First-principles data

Crystal  Case  Functional  Mean E_B(C 1s) with the core hole included [eV]  Maximum C 1s BE difference between sites [eV]
hexagonal Al4C4Si  element: C  r2SCAN, with a core hole  281.55  1.92